[r²SCAN] trigonal Na3HCl2 (No. 164) (remark: doubtful): hole effective mass (harmonic mean over directions) = 2.285 m_e
[WC] trigonal Li2BaSrP2 (No. 164): hole effective mass (harmonic mean over directions) = 0.294 m_e
[r²SCAN+D3(BJ)] ScBrI2 (C2/m) (remark: doubtful): hole effective mass (harmonic mean over directions) = 0.733 m_e
[GGA-PBEsol] CsLuS2O8 (P-3m1) (remark: doubtful): hole effective mass (harmonic mean over directions) = 4.594 m_e
[GGA-PBEsol] Rb2PdOSe (Imm2): hole effective mass (harmonic mean over directions) = 1.337 m_e, G_VRH = 12.26 GPa, Hill-averaged Young's modulus = 32.92 GPa, polycrystalline Poisson's ratio ν (Hill average) = 0.343, longitudinal acoustic velocity (polycrystalline average) = 3.111 km/s
[HSE] tetragonal Mg2Zn3S4Se (No. 119) (remark: doubtful): hole effective mass (harmonic mean over directions) = 0.501 m_e
[r²SCAN] rhombohedral TlAg2InCl6 (No. 148) (remark: doubtful): hole effective mass (harmonic mean over directions) = 2.502 m_e
[LDA] In3Al4P6As (R3m): hole effective mass (harmonic mean over directions) = 0.271 m_e
[r²SCAN+rVV10] orthorhombic In2Ga4AlN7 (No. 44): hole effective mass (harmonic mean over directions) = 0.450 m_e
[rVV10] monoclinic PtTeCl2 (No. 11): hole effective mass (harmonic mean over directions) = 1.259 m_e, G_VRH = 10.91 GPa, Hill-averaged Young's modulus = 28.71 GPa, polycrystalline Poisson's ratio ν (Hill average) = 0.316
[vdW-DF2] tetragonal Li5InF8 (No. 119): hole effective mass (harmonic mean over directions) = 3.785 m_e
[GGA-PBEsol] rhombohedral KCa2InI6 (No. 146) (remark: doubtful): hole effective mass (harmonic mean over directions) = 7.981 m_e